Task: estimate the ωB97X-D3(BJ) result for the gas-phase protolysis MnCp2 + HCl → MnCpCl + CpH (remark: a ground state's spin is unsure).
Answer: length of the reacting Mn–C bond in the first reactant 2.39 Å, BO_Mayer(Mn–C) of the reacting bond in reactant 1 1.41 and Hirshfeld partial charge on the Mn atom of the first reactant 0.37 e